Simulation summary

hybrid DFT (HSE06) gives SnTiSi2O7 (C2) a calculated E$_{gap}$ of 2.6 eV.
DFT (r2SCAN) gives vanadium digermanide (P6$_{2}$22) (at the lattice parameters of TiGe$_{2}$) a calculated E$_{gap}$ of 0.0 eV.
DD-PBE0 gives quartz (silica) (P3$_{2}$21) ((0001) in-plane biaxial strain of +2%) a calculated E$_{gap}$ of 10.3 eV. Experiment gives unstrained SiO2 (quartz, P3121) a band gap of 9.0 eV (approximate).
TASK gives Zn4Se3Te (Pmm2) a calculated E$_{gap}$ of 2.4 eV.
HSE12s predicts that Rb$_{4}$TlBr$_{5}$ (I4) has a calculated E$_{gap}$ of 4.6 eV.
hybrid DFT (HSE06) gives LaRhAs (I41md) a calculated E$_{gap}$ of 0.0 eV.
M05-2X predicts that CaAgP (F-43m) has a calculated E$_{gap}$ of 3.0 eV.
DFT (PBEsol) predicts that Rb$_{2}$NaKH$_{4}$ (Cmmm) has a calculated E$_{gap}$ of 2.4 eV.
rev-vdW-DF2 gives SrZn2AgGa (I4mm) (on the lattice of SrZn2InGa) a calculated E$_{gap}$ of 0.0 eV.
sX-LDA predicts that hexagonal tungsten disilicide (P6$_{2}$22) (uniaxial strain ∥ [1-100]: +1%, transverse dimensions constant) has a calculated E$_{gap}$ of 0.2 eV. In the lab, WSi2 (hexagonal, P6222) shows a band gap of 0.4 eV (film, from temperature dependence of resistivity, resistivity versus temperature).
PBEsol+SOC predicts that Li$_{2}$BaSnTe$_{2}$Se$_{2}$ (Fmm2) has a calculated E$_{gap}$ of 1.0 eV.
rVV10 gives GeIn2S2Te2 (R3m) (on the lattice of SnIn2S2Te2) a calculated E$_{gap}$ of 0.0 eV.